Computed values

Ti2Ge in P4/nmm, No. 129 / r²SCAN / density: 5.738 g/cm³ / mean distance to the nearest neighbour: 2.626 Å / lattice constant a: 3.697 Å / lattice constant c: 7.129 Å / shortest distance from Ti to another atom: 2.614 Å
LuAu4In in Cmmm / r²SCAN / density: 15.50 g/cm³ / mean distance to the nearest neighbour: 2.939 Å / lattice constant a: 5.078 Å / lattice constant b: 8.991 Å / lattice constant c: 5.056 Å / mean distance from the Lu site to its 10 nearest neighbours: 2.955 Å
Sr3OSe2 in P-3m1 / HSE / density: 4.701 g/cm³ / mean distance to the nearest neighbour: 2.910 Å / lattice constant a: 4.148 Å / lattice constant c: 10.36 Å / mean distance from the Se site to its 6 nearest neighbours: 3.056 Å
Be3Hg2SSe4 in R3m, No. 160 / r²SCAN / density: 6.141 g/cm³ / mean distance to the nearest neighbour: 2.294 Å / lattice constant a: 3.835 Å / lattice constant c: 49.42 Å / mean distance from the Be site to its 4 nearest neighbours: 2.277 Å
Mg2TiAl in F222, No. 22 / r²SCAN / density: 2.673 g/cm³ / mean distance to the nearest neighbour: 2.980 Å / mean distance from Ti to its 12 nearest neighbours: 3.005 Å / mean distance from Mg to its 12 nearest neighbours: 3.005 Å
Ru3Sb2 in P-3m1, No. 164 / r²SCAN / density: 10.20 g/cm³ / mean distance to the nearest neighbour: 2.600 Å / lattice constant a: 4.310 Å / lattice constant c: 5.529 Å / mean distance from the Sb site to its 7 nearest neighbours: 2.647 Å
BaCuZnIn in R3m, No. 160 / r²SCAN / density: 6.027 g/cm³ / mean distance to the nearest neighbour: 2.810 Å / lattice constant a: 4.556 Å / lattice constant c: 17.53 Å / mean distance from the In site to its 6 nearest neighbours: 2.679 Å
MgCd2Hg2O5 in P1, No. 1 / r²SCAN / density: 7.686 g/cm³ / mean distance to the nearest neighbour: 2.091 Å / lattice constant a: 5.054 Å / lattice constant b: 6.123 Å / lattice constant c: 6.128 Å / mean distance from Cd to its 4 nearest neighbours: 2.194 Å